Computed values

A sheet of WS2 (two layers, turned 180°, S over a hollow) was studied in HSE, where its ionisation energy equals 5.8 eV. Within HSE06@PBE, a nanosheet of lead bromide (bilayer, 180° twist, Br above subsurface Br) is found to have an ionisation energy of 7.6 eV. A nanosheet of In2SeS (double layer, 180° relative rotation, Se facing a hollow of the other layer) was studied in HSE06@PBE (remark: doubtful), where its ionisation energy equals 6.4 eV. A nanosheet of InGaS2 (indium gallium sulfide) (2L, θ = 180°, S atop In) was studied in rev-vdW-DF2 (remark: doubtful), where its ionisation energy equals 6.5 eV. Within PBEsol+D3(BJ), a nanosheet of SnZnTe2 (tin zinc telluride) (bilayer, parallel stacking, Te over Zn) (remark: doubtful) is found to have an ionisation energy of 5.7 eV. Within PBE+D3, a nanosheet of indium monotelluride (two stacked monolayers, same orientation, tellurium over hollow sites) is found to have an ionisation energy of 5.0 eV. A sheet of WSeTe was studied in HSE (remark: doubtful), where its ionisation energy equals 5.7 eV. Within HSE, a sheet of Zn2PBr (two layers, parallel, Br over Zn) (remark: doubtful) is found to have an ionisation energy of 4.5 eV. Within HSE06@PBE, a sheet of InGaSeTe (two layers, turned 180°, Se over a hollow) (remark: doubtful) is found to have an ionisation energy of 5.1 eV. A nanosheet of tungsten diselenide (2L, θ = 180°, Se atop W) was studied in PW91, where its ionisation energy equals 5.0 eV. A sheet of PtS2 (two layers, parallel, S over S) was studied in MS2, where its ionisation energy equals 6.2 eV. Within PBE+D3(BJ), a sheet of Sb2SeTe2 (two layers, turned 180°, Te over Se) (remark: doubtful) is found to have an ionisation energy of 5.3 eV. Within HSEsol, a sheet of Bi2Te3 (two layers, turned 180°, Te over a deeper Te) (remark: doubtful) is found to have an ionisation energy of 5.3 eV. A nanosheet of MoSSe (2L, θ = 180°, S atop Se) was studied in rev-vdW-DF2 (remark: doubtful), where its ionisation energy equals 4.8 eV. Within PBE+rVV10L, a nanosheet of zirconium disulfide (bilayer, 0° twist, S over deeper-lying S) is found to have an ionisation energy of 6.4 eV. A nanosheet of InGaSSe (two stacked monolayers, same orientation, selenium over hollow sites) was studied in revPBE+D3(BJ), where its ionisation energy equals 5.7 eV. Within HSE06@PBE, a sheet of HfS2 is found to have an ionisation energy of 6.9 eV. A sheet of LuTlPI (two layers, turned 180°, Tl over Lu) was studied in vdW-DF-cx (remark: doubtful), where its ionisation energy equals 5.3 eV. Within HSE03, a nanosheet of GeSSe (bilayer, one layer rotated by 180°, Se directly above Se) (remark: doubtful) is found to have an ionisation energy of 6.3 eV. Within GGA-PBE, a sheet of WSTe (two layers, parallel, S over Te) (remark: doubtful) is found to have an ionisation energy of 3.1 eV. Within r2SCAN+rVV10, a nanosheet of molybdenum ditelluride (bilayer, 0° twist, Te atop Te) is found to have an ionisation energy of 5.1 eV. A nanosheet of tungsten ditelluride (2L, θ = 180°, Te atop W) was studied in GGA-PBE, where its ionisation energy equals 4.6 eV. Within revPBE+D3(BJ), a nanosheet of Bi2SeTe2 (bilayer, one layer rotated by 180°, Te directly above Te) (remark: doubtful) is found to have an ionisation energy of 5.5 eV. Within r2SCAN+D3(BJ), a nanosheet of indium monosulfide is found to have an ionisation energy of 6.7 eV. A nanosheet of PtSSe (bilayer, parallel stacking, S over Pt) was studied in PBE+D3(BJ) (remark: doubtful), where its ionisation energy equals 4.9 eV. A sheet of PbHgTe2 (two layers, parallel, Te over Hg) was studied in DFT-LDA, where its ionisation energy equals 5.4 eV. A nanosheet of SnSb2Te4 (bilayer, parallel stacking, Te over Sb) was studied in rVV10, where its ionisation energy equals 4.9 eV. A nanosheet of SnBiSbS4 (bilayer, parallel stacking, S over Sb) was studied in GGA-PBE (remark: doubtful), where its ionisation energy equals 5.7 eV. A nanosheet of lead iodide (bilayer, parallel stacking, I over Pb) was studied in revPBE+D3, where its ionisation energy equals 6.3 eV. Within PBE+D3(BJ), a nanosheet of molybdenum diselenide (2L, θ = 180°, Se atop Mo) is found to have an ionisation energy of 5.1 eV. A nanosheet of InGaO2 (indium gallium oxide) was studied in PBE+D3(BJ) (remark: doubtful), where its ionisation energy equals 7.4 eV. Within GGA-PBEsol, a nanosheet of ScGe2SbS5 (remark: doubtful) is found to have an ionisation energy of 6.4 eV.